Calculated properties

Crystal  Symmetry  Case  Functional  Remark  Substitution energy [eV]
InGa3P3Sb  Pmm2  As substituting for Sb, 1 in 4  LDA  doubtful: it includes the strain energy of another functional's geometry  -0.56
SnAsTe3  -  Al substitutional on As in a sheet, 1 out of 7  r2SCAN  -  -1.32
La3CuSiS7  No. 173  O substitutional on S (site 2 of 3), 1 out of 14  PBEsol  -  -1.02
ordered Ge0.75Si0.25  No. 5  As substitutional on Si (next to 3 Ge and 1 Si), 1 out of 6  OFR2  doubtful: it includes the strain energy of another functional's geometry  0.33
VPt2S6  No. 164  Sb substitutional on vanadium, 1 out of 4  rVV10  -  1.83
tantalum disilicide  No. 151  W substitutional on Si, 1 out of 18  r2SCAN  -  2.53
Mn3Sn2Se2  No. 166  Ge substitutional on Sn (12-fold site), 1 out of 8  PBEsol  -  0.54
GaAlPSb  No. 6  Sn substitutional on Al (site 1 of 3), 1 out of 12  PBEsol  -  1.35
YAgSSe  No. 4  P substitutional on Se, 1 out of 8  r²SCAN-L  doubtful: it includes the strain energy of another functional's geometry  2.11
Nb3V8Mo  No. 156  Ta substitutional on Nb (next to 4 Nb and 12 V), 1 out of 9  MACE-MPA-0 (machine-learned potential)  -  -0.15
wurtzite magnesium selenide  No. 186  Sb substitutional on Se, 1 out of 24  HSE06  doubtful: it includes the strain energy of another functional's geometry  3.62
wurtzite zinc sulphide  No. 186  vanadium substitutional on Zn, 1 out of 24  r²SCAN+D3(BJ)  doubtful: the run may have ended in a false, metastable or unconverged electronic or spin state  1.03
Hf2Zr2N3  Cm  O substituting for N (site 3 of 6), 1 in 18  MACE-MPA-0 (machine-learned potential)  -  -1.55
Sr3SiO5  P4/ncc  Ag substituting for Sr (6-fold site), 1 in 12  MACE-MPA-0+D3(BJ) (machine-learned potential)  -  5.66
Mg5Sc6Al  No. 65  Sn substitutional on Mg (next to 6 Mg and 8 Sc), 1 out of 15  PBEsol  -  -1.83
Ti6ZnBi  No. 187  Ag substitutional on Bi, 1 out of 6  PBEsol  -  0.80
MoNiP  Pnma  Cr substituting for Mo, 1 in 8  r2SCAN  doubtful: it includes the strain energy of another functional's geometry  -0.18
purple plague (AuAl2)  No. 225  Zn substitutional on Al, 1 out of 16  PBEsol+D3  -  0.44
Ti3Cu4Al  Pmm2  Pd substituting for Cu (site 3 of 3), 1 in 16  PBEsol  -  -0.90
HfZr4TiN6  No. 156  Se substitutional on N (site 1 of 6), 1 out of 18  BEEF-vdW  doubtful: it includes the strain energy of another functional's geometry  3.29
Ti4InSnC2  P-6m2  Mg substituting for In, 1 in 4  PET-OMAD-S (machine-learned potential)  -  0.76
sodium hexafluorostannate  No. 162  Hg substitutional on Na, 1 out of 6  MS-B86bl  doubtful: it includes the strain energy of another functional's geometry  4.98
MoAlB4  No. 71  S substitutional on B, 1 out of 16  SCAN+rVV10  doubtful: it includes the strain energy of another functional's geometry  3.68
SrLa2O4  No. 227  Sc substitutional on La, 1 out of 8  vdW-DF3-opt1  -  -0.27